Calculated properties

Ga3RhBa2 in No. 194; r2SCAN; bulk modulus K 43 GPa
IrCu2S4 in No. 74; r2SCAN; DOS(EF) 0.67 per eV per atom